crystal & system & functional & remark & result \\
\hline
Cl-substituted m-HfO2(-111), initially bare, with 3.1 O per nm² removed and 2 Cl added for each & simulation cell with a 1.31 nm² cross-section parallel to the surface & r2SCAN+rVV10 & - & number of broken back bonds in the cell 0.0 \\
gas-phase electron-impact dissociative ionization e + AgCl(C2H4) → Ag(C2H4)⁺ + Cl + 2e & - & B2GP-PLYP-D3(BJ)//ωB97X-D3(BJ) & not checked against measurements & thermochemical threshold energy at 0 K 10.21 eV \\
gas-phase ion-pair formation e⁻ + n-C6H14 → CH3CH2CH2CH2CH2⁺ (rearranged) + CH3⁻ + e⁻ & parent molecule: hexane & CCSD(T)//ωB97X-D3(BJ) & not checked against measurements & thermochemical threshold energy at 0 K 10.69 eV \\
organosilicate glass (SiCOH) with one methyl group to three Si (modelled as Si30C10O55H30) & one triplet O2 molecule, at one cell's lowest site, centred 2.65 Å from the nearest atom of the undisturbed glass, closest contact O to H 2.66 Å, at rest & r2SCAN+rVV10 & the glass is a bond-switching model; the search can miss sites where the gas takes an electron or reacts & harmonic wavenumber of the guest with the glass held still (highest mode) 1640 cm-1; harmonic wavenumber of the guest with the glass held still (2nd highest mode) 120 cm-1; harmonic wavenumber of the guest with the glass held still (3rd highest mode) 100 cm-1; harmonic wavenumber of the guest with the glass held still (4th highest mode) 80 cm-1; harmonic wavenumber of the guest with the glass held still (5th highest mode) 50 cm-1; harmonic wavenumber of the guest with the glass held still (6th highest mode) 40 cm-1 \\
Ti–Cd pair (neutral atoms, isolated) & lowest-energy electronic state found & scalar-relativistic r2SCAN & - & energy of the next electron configuration found above the lowest (1.3 Å apart) 0.39 eV; energy of the next electron configuration found above the lowest (1.4 Å apart) 0.23 eV; energy of the next electron configuration found above the lowest (1.5 Å apart) 0.26 eV; energy of the next electron configuration found above the lowest (1.6 Å apart) 0.63 eV; energy of the next electron configuration found above the lowest (1.8 Å apart) 0.77 eV; energy of the next electron configuration found above the lowest (2 Å apart) 0.54 eV \\
non-crystalline In–Ga–Zn oxide with [In]:[Ga]:[Zn] = 1:1:2 & O atom (bonded to 2 In, 1 Ga and 1 Zn; to 2 In and 1 Ga without the defect; 2.84 Å from the defect) at an O vacancy holding two H (charge 0; as two H on metals; the missing O was bonded to 2 In and 2 Zn; nearest metals Zn at 1.8 Å, In at 2.2 Å, In at 2.4 Å, Zn at 3.0 Å and Ga at 3.4 Å) & LAK on r2SCAN geometries & such values missed their lab check; a learned potential made the glass & quadrupole coupling C_Q of ¹⁷O -1.74 MHz \\
gas-phase dissociation Si(NiPr2)⁺ → Si + NiPr2⁺ (rearranged) & - & ωB97M-V//ωB97X-D3(BJ) & not checked against measurements & dissociation energy at 0 K 3.31 eV \\
L12 LuGa3 & - & r²SCAN & not checked against measurements & share of the Fermi surface area (open sheets) 79 %; share of the Fermi surface area (closed electron pockets) 21 % \\
lone Mn atom on a substrate-free pristine GaS single layer & - & RPBE on r2SCAN+rVV10 geometries & not checked against measurements; assumes that the spin changes freely & barrier to pass through the sheet from its deepest site 1.56 eV \\
CHC(O)O* on Ru(10-11) & - & r2SCAN+rVV10//rev-vdW-DF2 & the same calculation in rev-vdW-DF2 missed its lab check & formation energy (against CH4(g), H2O(g) and H2(g)) 2.32 eV \\
Al(CH3CH(CH2)CH3)3* decomposition to Al(CH3CH(CH2)CH3)2* and CH3CH(CH2)CH3* on the Al/Ir-terminated (110) surface of IrAl & - & RPBE//rev-vdW-DF2 & this method puts whole depositions too far uphill & reaction energy (each species adsorbed separately) -1.08 eV \\
non-crystalline SiO2 with 4.1 surface OH groups per square nanometer & reaction O-[C3H9Si]* + InMe3 → O-InMe2* + [C3H9Si]Me (InMe3 = trimethylindium) at a full inhibitor layer of (dimethylamino)trimethylsilane (bound by SiMe3(NMe2) + H* → SiC3H9* + C2H7N; 2.8 per nm²), less one molecule per cell,, in-plane cell area 1.45 nm², pressure of the gas 10 Pa & transition-state theory on ωB97M-V//r2SCAN+rVV10 & not checked against measurements; one patch of a glass that a learned potential made; the slab has a lower form; with estimated vibrations & log10 of the rate constant of the reaction from the adsorbed state in s⁻¹ (250 °C) -8.0 \\